Calculated properties

We ran r²SCAN+rVV10 on antifluorite dilithium sulfide and found that its magnetic moment is 0.00 μ_B/atom.
We ran r²SCAN+D4 on CuI (copper monoiodide) (Cmme, No. 67) and found that its magnetic moment is 0.00 μ_B/atom.
When Pd4SiTe (P4/mmm, No. 123) is calculated with r²SCAN, the magnetic moment is 0.00 μ_B/atom.
We ran r²SCAN on CdSnP2 (cadmium tin diphosphide) (Pna21, No. 33) and found that its magnetic moment is 0.00 μ_B/atom.
When HgCrF8 (mercury chromium fluoride) (R-3, No. 148) is calculated with r²SCAN+rVV10, the magnetic moment is 0.00 μ_B/atom.
When YCuS2 (P212121) is calculated with r²SCAN, the magnetic moment is 0.00 μ_B/atom.
We ran r²SCAN+rVV10 on LiSi5 (lithium silicide) (P-3m1, No. 164) and found that its magnetic moment is 0.00 μ_B/atom.
When ZrBeB (zirconium beryllium boride) (P63/mmc, No. 194) is calculated with r²SCAN, the magnetic moment is 0.00 μ_B/atom.